an extra Zn atom in amorphous Al3O3N, mean over cells' lowest sites
functional: PBEsol on r2SCAN geometries
remark: not checked against measurements; a learned potential made the glass
trap level Et − Ev (2+/0): 1.98 eV

gaseous HfOF⁻, anion of: fluorooxohafnium
functional: ωB97M-V//ωB97X-D3(BJ)
ground-state multiplicity: 1

bare InN(10-10), reaction Ga (adatom) + In (top layer) → Ga (top layer) + In (adatom) (an adatom's exchange into the top layer), 1.61 nm² surface cell
functional: r2SCAN+rVV10
zero-point energy correction to the activation energy: -0.01 eV
zero-point correction to ΔE_rxn: 0.02 eV

rhodium cluster containing 3 atoms on alpha-cristobalite SiO2(101), single silanol density 4.9 per nm², lowest-energy geometry found, no chemical reaction with the support
functional: PBEsol
remark: the same calculation in r2SCAN+rVV10 missed its lab check; may include a change of the surface itself; rests on an intact structure that is metastable against reacting with the surface
binding energy per atom relative to isolated adatoms (positive = bound): 1.29 eV

clean TiN(100) surface, reaction thiophene → C4H3S* + H* (by C-H scission, on the surface's metal atoms), surface cell area 1.16 nm², p = 10 Pa
functional: transition-state theory on rev-vdW-DF2//r2SCAN+rVV10
remark: this method missed its lab check on sticking probabilities; assumes that the H is carried off
log10 of net reaction events per site per second at 150 °C, disregarding competing reactions: -7.7
log10 of net reaction events per site per second at 250 °C, disregarding competing reactions: -6.1
log10 of net reaction events per site per second at 350 °C, disregarding competing reactions: -5.0
log10 of net reaction events per site per second at 450 °C, disregarding competing reactions: -4.1

unsupported 8-cation-layer (101) slab cleaved from ferroelectric o-HfO2 (Pca21), polar c axis, 3 HCl adsorbed on each surface per 36 Å² cell, surfaces labeled by the as-cut polarization
functional: r2SCAN+rVV10
remark: not checked against measurements; the film left that phase as it relaxed, and what it became depends on the search; sensitive to the arrangement of H
electron potential energy in vacuum outside the positive polar surface minus that outside the negative one: -0.29 eV

clean Ge(111)-2×2 adatom surface, reaction SiH2Cl2(g) → SiHCl2* + H* (dissociative adsorption; SiHCl2 goes to the Ge rest atom and H to the Ge adatom) at an adatom and the nearest rest atom (bare Ge and bare Ge), 1.66 nm² surface cell
functional: r2SCAN+rVV10
d_Si-Ge (new bond, final state): 2.38 Å
d_H-Ge (new bond, final state): 1.61 Å

Nb2O5 with an amorphous structure, one He atom, at the transition state in the bottleneck of one simulation cell, within a ring of 7 Nb and 7 O, centered 1.98 Å from the nearest atom of the unperturbed glass, shortest contact He···O 2.12 Å
functional: r2SCAN+rVV10
remark: a learned potential made the glass
harmonic wavenumber ν̃ of the highest-frequency guest mode in a rigid glass matrix: 650 1/cm
ω_harm of the guest (2nd highest mode, fixed host): 480 1/cm